vdW-DF2 gives iron orthotitanate in Imma a lattice parameter along the a axis of 6.008 Å, a b of 6.102 Å and a unit-cell parameter c of 8.766 Å.